Simulation summary

Crystal & Space group & Theory & Electrons per atom (filled shells, Y 4d) & Band centre from the Fermi level (filled shells, Y 4d) [eV] & Electrons per atom (filled shells, C 2p) & Band centre from the Fermi level (filled shells, C 2p) [eV] \\
\hline
tetragonal Y3C5 & P4/mmm & r2SCAN meta-GGA & 1.8 & -3.56 & 3.2 & -4.77 \\